DFT results

formula & space group & case & functional & electronic density of states at the Fermi energy, N(E$_{F}$) [states/(eV atom)] \\
\hline
tungsten & Im$\bar{3}$m, no. 229 & freestanding 0.46-nm-thick (111)-oriented thin film, thickness of 5 atomic planes & RPBE on rescaled r²SCAN geometries & 0.662 \\
molybdenum disilicide & I4/mmm, no. 139 & randomly distributed N interstitials, 5.8 defects per 100 lattice sites & GGA-PBEsol & 0.11 \\